First-principles data

According to LAK on r2SCAN geometries, an In atom (bonded to 6 O; 3.10 Å from the defect) at interstitial H (charge +1; as a hydroxyl; nearest metals Zn at 2.5 Å, Zn at 2.5 Å, In at 2.6 Å, In at 2.8 Å and In at 3.1 Å) in amorphous InGaZnO4 (remark: such values missed their lab check, which had only other elements; a learned potential made the glass; includes a lasting rearrangement of the glass) has an indium-115 quadrupolar coupling C_Q of -90 MHz. According to LAK on r2SCAN geometries, an In atom (bonded to 5 O; 3.20 Å from the defect) at interstitial H (charge +1; as a hydroxyl; nearest metals Zn at 2.6 Å, In at 2.6 Å, In at 2.6 Å, Zn at 3.0 Å and Ga at 3.0 Å) in amorphous In-Ga-Zn oxide (In:Ga:Zn = 2:1:1) (remark: such values missed their lab check, which had only other elements; a learned potential made the glass) has an indium-115 quadrupolar coupling C_Q of -312 MHz. At the r2SCAN meta-GGA level, an In atom (neighbours O at 2.10, 2.20, 2.23, 2.24 and 2.25 Å; H at 1.96 Å; nearest metal Zn at 3.08 Å; 1.96 Å from the defect) at an O vacancy holding one H (charge -1; as H on metal; the missing O was bonded to 3 In; nearest metals In at 1.5 Å, In at 2.2 Å, Ga at 2.5 Å, In at 2.7 Å and In at 3.5 Å) in amorphous indium gallium zinc oxide with an atomic ratio of In:Ga:Zn = 3:1:2 (remark: such values missed their lab check, which had only other elements; a learned potential made the glass; it may ionize in a larger cell; metals trap two of the electrons, and in HSE06 such forms are almost never as stable as charge +1; includes a lasting rearrangement of the glass) shows an indium-115 quadrupolar coupling C_Q of -154 MHz and an EFG tensor asymmetry of 0.41. According to r2SCAN meta-GGA, an In atom (bonded to 5 O; 3.52 Å from the defect) at an O vacancy (charge +2; the missing O was bonded to 1 In and 3 Ga; nearest metals In at 2.0 Å, Ga at 2.3 Å, Ga at 2.5 Å, Ga at 2.6 Å and Ga at 2.9 Å) in non-crystalline In-Ga oxide of metal composition In:Ga = 1:1 (remark: such values missed their lab check, which had only other elements; a learned potential made the glass) has an indium-115 quadrupolar coupling C_Q of -262 MHz and an EFG tensor asymmetry of 0.03. At the HSE06 on r2SCAN geometries level, an In atom (bonded to 5 O at 2.10 to 2.28 Å) in non-crystalline In-Zn oxide of metal composition In:Zn = 2:1 (pristine structure from quench run 1) (remark: such values missed their lab check, which had only other elements; a learned potential made the glass) shows an indium-115 quadrupolar coupling C_Q of 307 MHz. At the r2SCAN meta-GGA level, an In atom (bonded to 5 O and 1 H; to 5 O without the defect; 2.23 Å from the defect) at an O vacancy holding two H (charge 0; as two H on metals; the missing O was bonded to 1 In and 3 Zn; nearest metals Zn at 1.9 Å, Zn at 1.9 Å, In at 2.1 Å, Zn at 2.2 Å and In at 3.6 Å) in amorphous indium gallium zinc oxide with an atomic ratio of In:Ga:Zn = 5:1:6 (remark: such values missed their lab check, which had only other elements; a learned potential made the glass) shows an indium-115 quadrupolar coupling C_Q of 164 MHz and an EFG tensor asymmetry of 0.42. According to LAK on r2SCAN geometries, an In atom (bonded to 6 O; 3.48 Å from the defect) at interstitial H (charge -1; as a hydroxyl; nearest metals Zn at 2.6 Å, In at 2.6 Å, In at 2.7 Å, Ga at 2.8 Å and Ga at 3.1 Å) in amorphous indium gallium zinc oxide with an atomic ratio of In:Ga:Zn = 4:2:3 (remark: such values missed their lab check, which had only other elements; a learned potential made the glass; it may ionize in a larger cell; metals trap two of the electrons, and in HSE06 such forms are almost never as stable as charge +1) has an indium-115 quadrupolar coupling C_Q of -282 MHz. At the r2SCAN meta-GGA level, an In atom (bonded to 6 O at 2.12 to 2.61 Å) in amorphous In-Ga oxide (In:Ga = 3:1) (defect-free, quenched sample 3) (remark: such values missed their lab check, which had only other elements; a learned potential made the glass) shows an indium-115 quadrupolar coupling C_Q of 122 MHz and an EFG tensor asymmetry of 0.89. According to r2SCAN with semicore states, an In atom (bonded to 5 O at 2.09 to 2.27 Å) in amorphous indium gallium zinc oxide with an atomic ratio of In:Ga:Zn = 3:2:1 (pristine structure from quench run 1) (remark: such values missed their lab check, which had only other elements; a learned potential made the glass) has an indium-115 quadrupolar coupling C_Q of 308 MHz. According to r2SCAN meta-GGA, an In atom (bonded to 5 O; 2.47 Å from the defect) at interstitial H (charge +1; as a hydroxyl; nearest metals In at 2.5 Å, Zn at 2.5 Å, Zn at 2.5 Å, Zn at 2.7 Å and In at 2.8 Å) in amorphous indium gallium zinc oxide with an atomic ratio of In:Ga:Zn = 1:1:4 (remark: such values missed their lab check, which had only other elements; a learned potential made the glass; includes a lasting rearrangement of the glass) has an indium-115 quadrupolar coupling C_Q of 212 MHz and an EFG tensor asymmetry of 0.62. According to LAK on r2SCAN geometries, an In atom (bonded to 5 O at 2.06 to 2.27 Å) in amorphous indium gallium zinc oxide with an atomic ratio of In:Ga:Zn = 1:1:2 (pristine structure from quench run 2) (remark: such values missed their lab check, which had only other elements; a learned potential made the glass) has an indium-115 quadrupolar coupling C_Q of -148 MHz. At the HSE06 on r2SCAN geometries level, an In atom (with a share of the trapped electrons; neighbours O at 2.13, 2.14, 2.18 and 2.49 Å; nearest metal In at 2.82 Å; 5.17 Å from the defect) at interstitial H (charge -1; as a hydroxyl; nearest metals In at 2.4 Å, Zn at 2.5 Å, In at 2.5 Å, In at 2.8 Å and In at 2.9 Å) in amorphous indium gallium zinc oxide with an atomic ratio of In:Ga:Zn = 4:1:1 (remark: such values missed their lab check, which had only other elements; a learned potential made the glass; metals trap two of the electrons, and in HSE06 such forms are almost never as stable as charge +1; includes a lasting rearrangement of the glass; the sign means little, as η is near 1) shows an indium-115 quadrupolar coupling C_Q of -221 MHz and an EFG tensor asymmetry of 0.93. At the r2SCAN meta-GGA level, an In atom (neighbours O at 2.04, 2.07, 2.13 and 2.53 Å; H at 1.84 Å; nearest metal In at 3.22 Å; 1.84 Å from the defect) at an O vacancy holding one H (charge +1; as H on metal; the missing O was bonded to 3 In and 1 Zn; nearest metals In at 2.1 Å, In at 2.2 Å, Zn at 2.4 Å, In at 2.8 Å and In at 3.4 Å) in amorphous indium gallium zinc oxide with an atomic ratio of In:Ga:Zn = 10:1:1 (remark: such values missed their lab check, which had only other elements; a learned potential made the glass; the sign means little, as η is near 1) shows an indium-115 quadrupolar coupling C_Q of 181 MHz and an EFG tensor asymmetry of 0.97. At the HSE06 on r2SCAN geometries level, an In atom (neighbours O at 1.99, 2.02, 2.12, 2.18 and 2.56 Å; nearest metal Zn at 3.20 Å; 2.36 Å from the defect) at an O vacancy (charge +2; the missing O was bonded to 1 In, 1 Ga and 2 Zn; nearest metals Zn at 2.1 Å, Zn at 2.1 Å, In at 2.4 Å, Ga at 2.6 Å and In at 3.0 Å) in amorphous indium gallium zinc oxide with an atomic ratio of In:Ga:Zn = 2:1:3 (remark: such values missed their lab check, which had only other elements; a learned potential made the glass) shows an indium-115 quadrupolar coupling C_Q of -461 MHz and an EFG tensor asymmetry of 0.32.